compound; symmetry; method; remark; result
MnWPt10; C2/m; AM05; "not the ground state; doubtful"; mean density of states in a window of roughly ±0.4 eV centred on EF 0.950 states/eV per atom
Pt5PdSi3; Amm2; DFT-HSE06; -; mean density of states in a window of roughly ±0.2 eV centred on EF 0.166 states/eV per atom